DFT results

transition-state theory on rev-vdW-DF2//r2SCAN+rVV10 run on hydroxylated α-cristobalite SiO2(101) (4.9 OH/nm², single silanols), etch step (*O)3Hf(OH) + HF(g) + H2O(g) → (*O)3HfF + H2O(g) + H2O(g) (HF replacing OH, with H2O as the proton's relay; Hf in place of the reacting Si atom), 1.63 nm² cell (remark: r2SCAN+rVV10 missed its lab check on barriers; a barrierless path may exist; the products lie above the transition state; the saddle may be that of another motion) finished: log10 of the rate constant of crossing the barrier in s⁻¹ (from an intermediate, 25 °C) = 2.8, log10 of the rate constant of crossing the barrier in s⁻¹ (from an intermediate, 250 °C) = 7.5, log10 of the rate constant of crossing the barrier in s⁻¹ (from an intermediate, 600 °C) = 10.1
transition-state theory on HSE06-D3(BJ)//r2SCAN+rVV10 run on otherwise uncovered silicon (001) surface with 2×1 periodicity, reaction Cl* + H* → HCl(g) (recombinative desorption) at the two atoms of one dimer (Si-Cl and C-H), 2.36 nm² cell (remark: r2SCAN+rVV10 missed its lab check on barriers; the products lie above the transition state) finished: log10(k/s⁻¹) at 400 °C = -7.8, log10(k/s⁻¹) at 600 °C = -2.8, log10(k/s⁻¹) at 800 °C = 0.4, log10(k/s⁻¹) at 1000 °C = 2.5
transition-state theory on r2SCAN+rVV10 run on otherwise H-covered Si(111), reaction NH3(g) → NH2* + H* (dissociative adsorption) at two neighbouring top atoms (bare Si and bare Si), 1.15 nm² cell (remark: this method missed its lab check on barriers) finished: lg(k/s⁻¹), adsorbed state → TS, at 400 °C = 10.4, lg(k/s⁻¹), adsorbed state → TS, at 600 °C = 10.9, lg(k/s⁻¹), adsorbed state → TS, at 800 °C = 11.2, lg(k/s⁻¹), adsorbed state → TS, at 1000 °C = 11.5
transition-state theory on RPBE//r2SCAN+rVV10 run on amorphous Si3N4 with 4.3 NH2 and 4.3 NH per nm², etch step (*N)3SiF + HF(g) + H2O(g) → (*N)2SiF2 + *NH + H2O(g) (HF breaking the Si-N back bond, with H2O as the proton's relay), at a site where one Si atom starts bonded to F at 1.59, N at 1.73, N at 1.76, N at 1.78 Å, 1.16 nm² cell (remark: r2SCAN+rVV10 missed its lab check on barriers; its edge-sharing tetrahedra may be unusually reactive; one patch of a glass that a learned potential made; one site of one small amorphous model; the surface is metastable, as it has a lower form) finished: log10 of the rate coefficient in s⁻¹ for crossing the activation barrier from the adsorbed state, 25 °C = -9.7, log10 of the rate coefficient in s⁻¹ for crossing the activation barrier from the adsorbed state, 250 °C = 0.1, log10 of the rate coefficient in s⁻¹ for crossing the activation barrier from the adsorbed state, 600 °C = 5.3